First-principles data

Compound, Space group, System, Functional, Remark, Result
Sr2Bi2O2Te3, C2/m, "neutral O vacancy, 27-atom cell, from the pure elements", DFT (PBEsol), -, E_f 3.63 eV
Pd2AgSn4, No. 166, "Ga_Sn defect (10-fold site), on 1 of 16 sublattice sites", DFT (r2SCAN), -, "lattice parameter a 4.361 Å; length of lattice vector c 27.75 Å; ⟨d_NN⟩ (dopant site, 10-fold coordination) 2.973 Å; lattice volume change on a per-atom basis -1.425 %"
Ti2CuSn, No. 123, "Pt_Cu defect, on 1 of 8 sublattice sites", DFT (r2SCAN), -, "lattice parameter a 3.979 Å; length of lattice vector c 4.167 Å; ⟨d_NN⟩ (dopant site, 12-fold coordination) 2.871 Å; lattice volume change on a per-atom basis 0.368 %"
RbSbO2, No. 15, "neutral V_Sb defect, 32 atoms/cell", DFT (PBEsol), -, M_tot per cell 1 Bohr magnetons; largest local magnetic moment (spin contribution) 0.190 Bohr magnetons
GaAl3P3As, -, "(11-20)-oriented film, thickness ≈ 10 Å, indices referred to the ordered cell", hybrid DFT (HSE06), -, calculated band-gap energy 2.33 eV
CrFe2Al, P4/mmm, "(110) surface, 5.9 Å film", DFT (PBEsol), doubtful, specific surface energy 2.75 J m-2
Sr2Sb2Te, No. 139, "(1 0 1) surface, slab thickness = 12.5 Å", DFT (r2SCAN), -, E_vac − E_VBM 2.64 eV
SrAlSiN3, No. 4, "neutral Al_Sr defect, 48 atoms/cell", hybrid DFT (HSE06), -, calculated widest gap in the density of states around E_F 1.884 eV; calculated gap between the highest occupied and lowest unoccupied levels 1.884 eV; M_tot per cell 1 Bohr magnetons; largest local magnetic moment (spin contribution) 0.186 Bohr magnetons
Sr2PtIn6, P-3m1, "(10-10) surface, 17.1 Å film", hybrid DFT (HSE06), doubtful: it includes the strain energy of another functional's geometry, specific surface energy 0.52 J m-2
Pb4SnS3Se2, Imm2, "Ag substituting for Pb (site 4 of 4), 1 in 12", hybrid DFT (HSE06), -, calculated widest gap in the density of states around E_F 0.585 eV; calculated gap between the highest occupied and lowest unoccupied levels 0.000 eV
ScAuZnAl, No. 216, -, optB88-vdW, doubtful: it includes the strain energy of another functional's geometry, E_f -0.58 eV/atom
ordered CdS0.4Se0.6, No. 8, "neutral V_Se defect (site 1 of 3), 30-atom supercell, referenced to the pure elements", DFT (PBEsol), -, E_f 2.61 eV
Ge2Si5C5Sn2, No. 160, "Al_Ge defect (site 2 of 2), on 1 of 6 sublattice sites", rev-vdW-DF2, -, mean density of states in a window of roughly ±0.4 eV centred on E_F 0.138 states/eV per atom
InAl4PSb4, No. 82, -, DFT (r2SCAN), -, E_f -0.32 eV/atom
Co4Ag5Cu3, No. 156, "Fe_Cu defect (site 3 of 3), x_Fe = 16.7%", PBEsol+DMFT, -, maximum dynamically screened moment of a d shell in the paramagnetic state 2.376 Bohr magnetons; max. d-shell μ_inst 2.677 Bohr magnetons
Hg5Zn3Te8, P1, "As substituting for Te (site 2 of 8), 1 in 16", DFT (r2SCAN), -, "lattice parameter a 4.454 Å; b-axis length 10.14 Å; length of lattice vector c 11.91 Å; ⟨d_NN⟩ (dopant site, 4-fold coordination) 2.569 Å; lattice volume change on a per-atom basis -1.656 %"
CaGe2O5, No. 55, "B_Ge defect (5-fold site), on 1 of 8 sublattice sites", r2SCAN+rVV10, -, calculated widest gap in the density of states around E_F 1.482 eV; calculated gap between the highest occupied and lowest unoccupied levels 0.898 eV
Hf4S4Se3Te, No. 156, "As_S defect (site 1 of 4), on 1 of 12 sublattice sites", r2SCAN+D3(BJ), -, energy of substitution 2.68 eV
Ba2ZnAsSb, No. 11, -, SevenNet-0 (machine-learned potential), -, atomic volume 36.4 Å³/atom
Ni2Cu5Al, No. 55, "neutral V_Cu defect (site 3 of 3), 32 atoms/cell", SOGGA, -, mean density of states in a window of roughly ±0.4 eV centred on E_F 0.357 states/eV per atom
Fe4Co3NiPt4, Imm2, -, DFT (r2SCAN), -, E_f -0.20 eV/atom
tin selenide, -, "(110)-oriented film, ~8 Å thick", DFT (PBEsol), -, E_vac − E_VBM 4.56 eV
In3Se2S2, No. 12, "(0 0 1) surface, slab thickness = 19.9 Å", r2SCAN+SOC, doubtful: it includes the strain energy of another functional's geometry, specific surface energy 0.26 J m-2
RuSeTe, P213, "(001) surface, 12.3 Å film", LAK, -, E_vac − E_VBM 5.05 eV